With binary-encounter-Bethe (BEB) theory on Hartree-Fock orbitals with an ωB97M-V threshold, we obtain for gaseous FeF3 (name: iron trifluoride) (remark: not checked against measurements) a Maxwellian EII rate coefficient at kT_e = 2 eV of 1e-17 m³/s and a Maxwellian EII rate coefficient at kT_e = 3 eV of 1.9e-16 m³/s.
Calculations on gaseous SnHCl2 (name: dichlorohydridotin) with binary-encounter-Bethe (BEB) theory on G0W0 levels//ωB97X-D3(BJ) (remark: not checked against measurements) yield a Maxwellian EII rate coefficient at kT_e = 2 eV of 3.1e-16 m³/s, a Maxwellian EII rate coefficient at kT_e = 3 eV of 2.7e-15 m³/s, a Maxwellian EII rate coefficient at kT_e = 5 eV of 1.8e-14 m³/s and a Maxwellian EII rate coefficient at kT_e = 10 eV of 8.9e-14 m³/s.
With binary-encounter-Bethe (BEB) theory on G0W0 levels//ωB97X-D3(BJ), we obtain for gaseous AsOF3 (name: trifluorooxoarsenic) (remark: not checked against measurements) a Maxwellian EII rate coefficient at kT_e = 2 eV of 2.7e-17 m³/s, a Maxwellian EII rate coefficient at kT_e = 3 eV of 3.9e-16 m³/s, a Maxwellian EII rate coefficient at kT_e = 5 eV of 4.1e-15 m³/s and a Maxwellian EII rate coefficient at kT_e = 10 eV of 3.2e-14 m³/s.
With binary-encounter-Bethe (BEB) theory on G0W0 levels//ωB97X-D3(BJ), we obtain for gaseous PhEt (name: ethylbenzene) (remark: not checked against measurements) a Maxwellian EII rate coefficient at kT_e = 2 eV of 6.2e-16 m³/s, a Maxwellian EII rate coefficient at kT_e = 3 eV of 4.6e-15 m³/s, a Maxwellian EII rate coefficient at kT_e = 5 eV of 2.8e-14 m³/s and a Maxwellian EII rate coefficient at kT_e = 10 eV of 1.4e-13 m³/s.
With binary-encounter-Bethe (BEB) theory on G0W0 levels//ωB97X-D3(BJ), we obtain for gaseous Nb(NH2)5 (name: pentaamidoniobium) (remark: not checked against measurements) a Maxwellian EII rate coefficient at kT_e = 2 eV of 9.8e-16 m³/s, a Maxwellian EII rate coefficient at kT_e = 3 eV of 6.5e-15 m³/s, a Maxwellian EII rate coefficient at kT_e = 5 eV of 3.6e-14 m³/s and a Maxwellian EII rate coefficient at kT_e = 10 eV of 1.6e-13 m³/s.
Calculations on gaseous InH3(PMe3) (name: trihydrido(trimethylphosphine)indium) with binary-encounter-Bethe (BEB) theory on G0W0 levels//ωB97X-D3(BJ) (remark: not checked against measurements) yield a Maxwellian EII rate coefficient at kT_e = 2 eV of 6.9e-16 m³/s, a Maxwellian EII rate coefficient at kT_e = 3 eV of 5e-15 m³/s, a Maxwellian EII rate coefficient at kT_e = 5 eV of 2.9e-14 m³/s and a Maxwellian EII rate coefficient at kT_e = 10 eV of 1.4e-13 m³/s.
With binary-encounter-Bethe (BEB) theory on G0W0 levels//ωB97X-D3(BJ), we obtain for gaseous SnCl(OH) (name: chloro(hydroxo)tin) (remark: not checked against measurements) a Maxwellian EII rate coefficient at kT_e = 2 eV of 2.6e-16 m³/s, a Maxwellian EII rate coefficient at kT_e = 3 eV of 2.2e-15 m³/s, a Maxwellian EII rate coefficient at kT_e = 5 eV of 1.4e-14 m³/s and a Maxwellian EII rate coefficient at kT_e = 10 eV of 7.1e-14 m³/s.
With binary-encounter-Bethe (BEB) theory on G0W0 levels//ωB97X-D3(BJ), we obtain for gaseous TaMeCl3 (name: trichloro(methyl)tantalum) (remark: not checked against measurements) a Maxwellian EII rate coefficient at kT_e = 2 eV of 6e-16 m³/s, a Maxwellian EII rate coefficient at kT_e = 3 eV of 4.3e-15 m³/s, a Maxwellian EII rate coefficient at kT_e = 5 eV of 2.7e-14 m³/s and a Maxwellian EII rate coefficient at kT_e = 10 eV of 1.4e-13 m³/s.